Task: estimate the vdW-DF2 result for La₄PtCu₃ in Pmm2, orthorhombic.
Answer: average volume per atom 27.8 Å³ per atom

Q: What does SG4 give for a LaRu₂SiAs(100) slab in I4mm, tetragonal (slab thickness = 10.5 Å)?
A: The electron work function is 3.96 eV.

Task: estimate the DFT (PBEsol) result for zinc on the silver site in trigonal silver fulminate (AgNCO) in R3̄, rhombohedral (1/6 substitution).
Answer: ΔE_sub 0.40 eV

Task: estimate the r2SCAN meta-GGA result for a neutral calcium vacancy (11-fold site) in Ca₉In₄N in P1̄, triclinic (28-atom supercell).
Answer: electronic DOS in a window of about ±0.4 eV centered on the Fermi energy 0.572 states/eV per atom

Task: estimate the r²SCAN+D3(BJ)-ATM result for hydrogen on the oxygen site (4-fold site) in orthorhombic perovskite lanthanum yttriate (1/24 substitution).
Answer: ΔE_sub 6.28 eV

Task: estimate the rev-vdW-DF2 result for ordered In₀.₇₅Ga₀.₂₅As in P3m1, trigonal (remark: doubtful: it includes the strain energy of another functional's geometry).
Answer: E_f -0.18 eV/atom

Task: estimate the r²SCAN+SOC result for a Hf₂GaC(112̄0) slab in P6₃/mmc, hexagonal (slab thickness = 8.1 Å).
Answer: electron work function 3.19 eV

Task: estimate the DFT-LDA result for germanium on the antimony site in In₃P₂Sb in P2₁, monoclinic (1/4 substitution) (remark: doubtful).
Answer: ΔE_sub 0.58 eV

Task: estimate the DFT (PBEsol) result for CsPbInCl₆ in P312, trigonal.
Answer: B0 13 GPa

Q: What does WC give for Ni₆InGaN in F4̄3m, cubic?
A: The electronic DOS in a window of about ±0.4 eV centered on the Fermi energy is 0.645 states/eV per atom.

Q: What does BEEF-vdW give for an ordered Cd₀.₈Zn₀.₂Se₀.₄Te₀.₆(010) slab in Imm2, orthorhombic (slab thickness = 6.6 Å)?
A: The calculated bandgap energy is 1.23 eV.

Task: estimate the HSE06 hybrid DFT result for ordered Mg₀.₅Hg₀.₅O in R3̄m, rhombohedral.
Answer: GH 30.71 GPa, Hill Young's modulus EH 83.77 GPa, elastic stiffness constant C11 147.2 GPa, elastic stiffness constant C12 46.51 GPa, elastic stiffness constant C13 51.55 GPa and elastic stiffness constant C33 426.7 GPa

Q: What does HSE06 hybrid DFT give for the (110) surface of LaAuSn in F-43m (12.2 Å film)?
A: The electron work function is 3.48 eV.

Q: What does HSE06 hybrid DFT give for Zr₅Fe₄Rh in P4/mmm, tetragonal?
A: The electronic DOS in a window of about ±0.2 eV centered on the Fermi energy is 0.626 states/eV per atom, the near-EF spin polarization is -19.72 % and the highest spin magnetic moment among all atomic sites is 2.686 μB.

Q: What does HSE06 hybrid DFT give for the (010) surface of Rb2CdFCl3 in Immm (12.9 Å film)?
A: The calculated bandgap energy is 4.77 eV.

Q: What does r2SCAN meta-GGA give for an Au₃CuIn(100) slab in Pmmn, orthorhombic (slab thickness = 8.3 Å) (remark: doubtful)?
A: The electronic DOS in a window of about ±0.2 eV centered on the Fermi energy is 0.323 states/eV per atom.

Q: What does DFT (PBEsol) give for Nb₂MoAl in Ama2, orthorhombic?
A: The average volume per atom is 16.2 Å³ per atom.

Q: What does optB88-vdW give for a neutral platinum vacancy in Rh₃PtAl₄ in P4/mmm, tetragonal (32-atom supercell)?
A: The electronic DOS in a window of about ±0.4 eV centered on the Fermi energy is 0.310 states/eV per atom.

Q: What does HSE06+D3(BJ) give for phosphorus on the sulfur site in AgHS in Aem2, orthorhombic (1/8 substitution)?
A: The calculated widest band gap in the vicinity of the Fermi level is 2.671 eV and the calculated electronic gap between occupied and empty levels is 0.000 eV.

Task: estimate the DFT (PBEsol) result for the (110) surface of InGa2Al2N5 in I4mm (8.6 Å film).
Answer: valence band maximum below the vacuum level 4.46 eV

Q: What does DFT (PBEsol) give for a neutral barium interstitial in Ba₂Pd₆SiP in R3̄m, rhombohedral (30-atom supercell)?
A: The electronic DOS in a window of about ±0.4 eV centered on the Fermi energy is 0.394 states/eV per atom.

Task: estimate the r²SCAN+SOC result for indium on the gallium site in Ca₅Ga₂Al in Fmmm, orthorhombic (1/8 substitution) (remark: doubtful: it includes the strain energy of another functional's geometry).
Answer: ΔE_sub 0.13 eV

Task: estimate the WC result for silicon(IV) oxide in P2₁2₁2₁, orthorhombic.
Answer: calculated widest band gap in the vicinity of the Fermi level 5.761 eV and calculated electronic gap between occupied and empty levels 5.761 eV
When SiO2 (quartz, P3121) is measured, the band gap is 9.0 eV (approximate).

Q: What does DFT-LDA give for RbMgSb in P4/nmm, tetragonal?
A: The Debye temperature derived from elastic moduli is 200.0 K.

Q: What does HSE06 hybrid DFT give for lithium on the gallium site (4-fold site) in Ca₂AgGa₃Ge₄ in C222, orthorhombic (1/9 substitution)?
A: The electronic DOS in a window of about ±0.4 eV centered on the Fermi energy is 0.222 states/eV per atom.

Task: estimate the r²SCAN+rVV10 result for BaGa₂Ge₂ in P3̄m1, trigonal.
Answer: electronic DOS in a window of about ±0.2 eV centered on the Fermi energy 0.182 states/eV per atom

Q: What does DFT (PBEsol) give for Al2Si2S3O3 in P1?
A: The polycrystalline shear wave velocity is 4.316 km s⁻¹ and the Debye temperature derived from elastic moduli is 588.8 K.

Q: What does PET-OMat-S (machine-learned potential) give for a Hf₂Zr₂VN₅(100) slab in C2/m, monoclinic (slab thickness = 13.7 Å)?
A: The surface energy per unit area is 2.38 J m⁻².

Task: estimate the r2SCAN meta-GGA result for a neutral hydrogen interstitial defect in W₃VS₅Se₃ in P3m1, trigonal (36 atoms per supercell, pure elements as reference) (remark: doubtful: it includes the strain energy of another functional's geometry).
Answer: formation energy 0.16 eV

Task: estimate the HSE06 hybrid DFT result for Cu substituting for Ni (site 1 of 2) in RuPtNi2Al4 in P4/mmm (1 in 8).
Answer: electronic DOS in a window of about ±0.4 eV centered on the Fermi energy 0.280 states/eV per atom

Task: estimate the r²SCAN+SOC result for a neutral carbon vacancy (next to 4 Nb and 2 Ti) in Ti₅Nb₃C₂N₆ in Pm, monoclinic (32-atom supercell).
Answer: electronic DOS in a window of about ±0.4 eV centered on the Fermi energy 0.401 states/eV per atom

Q: What does HSE06 hybrid DFT give for a Ba₃SnCl₂(001) slab in Immm, orthorhombic (slab thickness = 13.7 Å) (remark: doubtful: this k-mesh is coarse for a metal)?
A: The CBM depth below vacuum is 1.25 eV.